Calculated properties

Calculations on AuGa4AlSb6 [P3m1, no. 156] with DFT (r2SCAN) yield a lowest optical phonon at the zone centre (negative if imaginary) of 23.23 cm⁻¹. With DFT (r2SCAN), we obtain for In2AlSbAs2 [P3m1] (remark: doubtful: two programs disagree under PBEsol) a lattice thermal conductivity along the c axis at 300 K of 8.850 W/(m K). Calculations on La3Y3InGa2Ge3 [C2] (-1.5% biaxial strain in the (001) plane) with DFT (r2SCAN) (remark: without LO-TO splitting) yield a top optical phonon of 195 cm⁻¹. Calculations on ZnNi2In [P63/mmc, no. 194] with OFR2 yield a density of states within about 0.2 eV of the Fermi level of 0.560 states/eV per atom. With DFT (PBEsol), we obtain for YSc2Al2N5 [I4/mmm, no. 139] (remark: without LO-TO splitting) a top optical phonon of 750 cm⁻¹. Calculations on LaPt2ZnAg [F222, no. 22] with DFT (PBEsol) yield a density of states within about 0.4 eV of the Fermi level of 0.424 states/eV per atom, a highest zone-centre vibration of the computed cell of 188.5 cm⁻¹ and an energy of mixing from LaPt2Zn2 and LaPt2Ag2 in the I4/mmm structure of 22.5 meV/atom. Calculations on sodium gallate (NaGaO2) [I-42d, no. 122] with HISS yield a calculated band gap of 5.6 eV. With hybrid DFT (HSE06), we obtain for HfZrPtTe5S [Cm] a calculated band gap of 0.5 eV. With optB88-vdW, we obtain for Hf2TiSSe5 [Cm] (at 3 GPa) a density of states within about 0.2 eV of the Fermi level of 0.135 states/eV per atom. Calculations on Mg2CdZnSe4 [Amm2] with OFR2 yield a calculated band gap of 1.8 eV. With PET-MAD-S 1.6 (machine-learned potential), we obtain for NaAgYInI6 [R3, no. 146] ((0001) biaxial strain, ε = +2%) an energy relative to the unstrained cell of 2.367 meV/atom and a mean in-plane stress, positive in tension of 0.475 GPa. With DFT-LDA, we obtain for MnAu2 [I4/mmm] a net moment of 1.3 μB per atom. When it is measured, the saturation moment per atom is 1.16 μB (tetragonal, in a saturating field, field-induced ferromagnetic state, extrapolated to infinite field and 0 K, magnetization).